[py-sc-fermi, on r²SCAN's energies with HSE06's band edges] MgZn3O4 [Cm]: Fermi energy EF above the valence band maximum at 700 K = 1.22 eV, log₁₀(p/cm⁻³) at 700 K = 11.9